First-principles data

formula, symmetry, system, method, result
Cd2ZnO3, Immm, -, PBE, energy of formation -1.07 eV/atom
VGe3, Pm-3n, -1.5% [111] uniaxial strain, PBEsol, volume 15.8 Å³/atom